Calculated properties

crystal  space group  system  theory  remark  result
InPb$_{2}$Bi  P$\bar{6}$m2  (10$\bar{1}$2) slab  r²SCAN+rVV10  -  γ$_{surf}$ 0.5 J/m2
Y$_{4}$Be$_{4}$Al$_{3}$Si  P$\bar{6}$m2  spin-orbit: if heavy  r²SCAN with the coupling to phonons  -  Sommerfeld coefficient γ (r2SCAN, SOC-corrected where applicable) 31.66 mJ/(mol K²)
Zn$_{2}$Si$_{2}$As$_{3}$P  C2  (101) slab  DFT (r2SCAN)  -  γ$_{surf}$ 0.8 J/m2
BaZnI$_{4}$  P2$_{1}$/c  (101) slab  DFT (r2SCAN)  perhaps lowered by a distortion  γ$_{surf}$ 0.1 J/m2